Calculations on L12 LaPd3 (Pm-3m) with r2SCAN meta-GGA yield a crystal density of 10.25 g/cm³, an energy relative to the most stable decomposition products of -60 meV per atom, an atomisation energy per atom of 4.88 eV atom⁻¹ and a Fermi-level density of states of 0.23 per eV per atom.